Compound	Case	Theory	Remark	Result
reaction 1/2 [RhCl(PF3)2]2(g) → Rh(s) + 2 PF3(g) + 1/2 Cl2(g)	-	ωB97M(2) with measured sublimation enthalpies	the same calculation in ωB97M-V missed its lab check	ΔH(298 K) of reaction 2.08 eV
Ru(C6H6)(chd) adsorbed on Ru(0001) precovered with 7.5 NH per nm²	1.59 nm² cell, chd: 1,3-cyclohexadiene	rev-vdW-DF2	-	maximum Ru-C bond length within the adsorbate 2.29 Å; longest carbon-carbon bond length in the adsorbate 1.54 Å